interstitial oxygen at an asymmetric 86° grain boundary in hexagonal close-packed ruthenium, boundary planes (8 -9 1 5)/(4 -3 -1 -15) (MLFF-screened site, rank 2 out of 143 counting from the most stable, areal solute concentration 0.97 atoms/nm²) was studied in LAK + Landauer transport (remark: the same calculation in r2SCAN missed its lab check on pure metals' clean boundaries), where its solute contribution to the specific grain boundary resistance equals 0.032 fΩ m², its specific resistance (resistance × area) equals 0.853 fΩ m², its mean probability of electron backscattering into the (8 -9 1 5) grain for incidence from that grain equals 55.5 %, its mean probability of electron backscattering into the (4 -3 -1 -15) grain for incidence from that grain equals 61.3 % and its Landauer conductance per unit cross-sectional area equals 0.6841 ×10¹⁵ S/m².
C interstitial at the asymmetric Σ33 (-2 -13 5)/(-3 -3 2) grain boundary in bcc Mo (misorientation angle 33.6°) (MLFF-screened site, rank 40 out of 76 counting from the most stable, areal solute concentration 0.72 atoms/nm²) was studied in PBEsol + Landauer transport (remark: the same calculation in r2SCAN missed its lab check on pure metals' clean boundaries), where its solute contribution to the specific grain boundary resistance equals 0.066 fΩ m², its specific resistance (resistance × area) equals 0.879 fΩ m², its mean probability of electron backscattering into the (-2 -13 5) grain for incidence from that grain equals 52.8 %, its mean probability of electron backscattering into the (-3 -3 2) grain for incidence from that grain equals 52.1 % and its Landauer conductance per unit cross-sectional area equals 0.5967 ×10¹⁵ S/m².
Within PBEsol + Landauer transport, Mo at the Σ11 (113)[1-10] symmetric tilt grain boundary in fcc Cu (substituting for Cu, 1.18 solute atoms per nm²) (remark: the same calculation in r2SCAN missed its lab check on pure metals' clean boundaries; what a magnetic solute adds depends strongly on the functional; the functionals differ on the solute's moment; may not be converged; its magnetic state is unsure) is found to have a solute contribution to the specific grain boundary resistance of 0.39 fΩ m², a specific resistance (resistance × area) of 0.455 fΩ m², a mean reflection coefficient for electrons of 34.1 % and a Landauer conductance per unit cross-sectional area of 0.7495 ×10¹⁵ S/m².